DFT results

r2SCAN with spin–orbit coupling gives Bi4Pt4Hf3 (I-42m) a valence-band spin-splitting energy of 23 meV, a VB spin-splitting coefficient α of 0.64 eV Å, a conduction-band spin splitting Δc of 30 meV and a coefficient α of the linear-in-k spin splitting in the conduction band of 0.77 eV Å.

DFT-r2SCAN gives Ba3AlHO4 (Pnma) an average QTAIM atomic volume of Ba of 24.2 Å3, an average QTAIM atomic volume of Al of 3.4 Å3, an average QTAIM atomic volume of O of 16.5 Å3 and an average QTAIM atomic volume of H of 13.4 Å3.

DFT-r2SCAN gives LaY14In (Amm2) a 5d orbital population per La atom (occupied states) of 2.6, an EF-referenced center of mass of the occupied La 5d partial DOS of -1.10 eV, a 4f orbital population per La atom (occupied states) of 0.1, an EF-referenced center of mass of the occupied La 4f partial DOS of -0.58 eV, a 4d orbital population per Y atom (occupied states) of 2.0 and an EF-referenced center of mass of the occupied Y 4d partial DOS of -0.94 eV.

DFT-r2SCAN predicts that Pt2Sb (Cmc21) has an E_form of -0.28 eV/atom.

DFT-r2SCAN predicts that B2 RhAl (Pm-3m) has an Im ε_inter at ħω = 3 eV of 12 and an Im ε_inter at ħω = 5 eV of 4.9.

DFT-r2SCAN predicts that Ga4In3Zn2 (P-1) has a Vzz(Zn) of 5.89 ×10²¹ V/m², an EFG asymmetry parameter η at the Zn site of 0.55, a Zn quadrupolar coupling magnitude of 17.4 MHz and a max. NQR freq. (Zn) of 4.95 MHz.

DFT-r2SCAN gives Ti4IrAl (C2/m) a volume of 15.9 Å³/atom.

DFT-r2SCAN predicts that LaPdZn6 (P4/mmm) has a ρλ along the worst axis of 18.7 ×10⁻¹⁶ Ω m².